## monoclinic Y<sub>4</sub>NiS<sub>3</sub> in P2/c, monoclinic
r2SCAN results
absorption of a small sphere in water (400 to 700 nm): 22 μm²/μm³
absorption of a small sphere in water (700 to 1350 nm): 12 μm²/μm³